Calculated properties

transition-state theory on optB88-vdW//r2SCAN+rVV10 run on methylated a-SiO2 representing SiOCH, with surface densities of 2.8 nm⁻² for Si-CH3 and 1.4 nm⁻² for OH, (1-ethyl-1,4-cyclohexadiene)(ethylbenzene)ruthenium adsorbed, 1.45 nm² cell (remark: not checked against measurements; one patch of a glass that a learned potential made; the slab may have a lower form) finished: Arrhenius parameter E_a of molecular desorption at 250 °C = 1.01 eV, log10 of the molecular desorption rate constant in s⁻¹ at 150 °C = 6.4, log10 of the molecular desorption rate constant in s⁻¹ at 250 °C = 8.7, log10 of the molecular desorption rate constant in s⁻¹ at 350 °C = 10.2, log10 of the molecular desorption rate constant in s⁻¹ at 450 °C = 11.3
rev-vdW-DF2 run on reaction Ru(acac)3(g) + 57/2 O3(g) → Ru(s) + 9 CO2(g) + 6 CO(g) + 57/2 O2(g) + 21/2 H2O(g), acac: acetylacetonate (remark: this method missed its lab check, putting depositions too far uphill) finished: electronic energy change of the reaction, ΔE = -89.23 eV, free energy change of the reaction at 200 °C, 1 bar of each gas = -106.69 eV, free energy change of the reaction at 300 °C, 1 bar of each gas = -110.31 eV, free energy change of the reaction at 400 °C, 1 bar of each gas = -113.85 eV
r2SCAN run on amorphous InGaZnO4 with a low mass density of 5.53 g cm⁻³, O atom (bonded to 2 Ga and 1 Zn; 2.48 Å from the defect) at an O vacancy holding one H (charge +1; as H on metal; the missing O was bonded to 3 Ga and 1 Zn; nearest metals Ga at 2.1 Å, Zn at 2.2 Å, Ga at 2.4 Å, Ga at 2.5 Å and Ga at 3.1 Å) (remark: such values missed their lab check; a learned potential made the glass; the structure isn't a minimum in HSE06) finished: nuclear quadrupole coupling constant C_Q of ¹⁷O = 5.45 MHz, η_Q = 0.56
transition-state theory on optB88-vdW//r2SCAN+rVV10 run on amorphous HfO2 film surface with an areal OH density of 6.7/nm², reaction O-H* + BuCHCH2 → O-(BuCHCH2·H)* (BuCHCH2 = 1-hexene), 1.19 nm² cell, gas at 10 Pa (remark: r2SCAN+rVV10 missed its lab check on sticking probabilities; includes a surface proton's move; one patch of a glass that a learned potential made) finished: log10 k_r (reverse reaction, k_r in s⁻¹) at 250 °C = 0.3
r2SCAN+rVV10 run on imidazole adsorbed on Mo(110), with half a layer of O in threefold hollows (2×1), coverage 0.89 per nm², reacted: split into C3H3N2 (on Mo) and H (on Mo), 1 C-H bond opened (remark: not checked against measurements; other products may be lower) finished: reactive adsorption energy E_ads vs. gas-phase adsorbate (more negative = stronger binding) = -2.15 eV
HSE06+D3(BJ)//r2SCAN+rVV10 run on 4-atom W cluster on the clean buckled-dimer Si(100)-p(2×2) surface, lowest form found, unreacted with the surface (remark: the same calculation in r2SCAN+rVV10 missed its lab check; an atom lies within the surface; a much lower form may have been missed; rests on an intact structure that is metastable against reacting with the surface; the program warned about an electronic state; the flat form isn't level) finished: average binding energy per atom of the supported cluster, free-atom reference (positive = bound) = 6.31 eV, energy cost of dividing into two surface-bound clusters with 2 and 2 atoms = 1.71 eV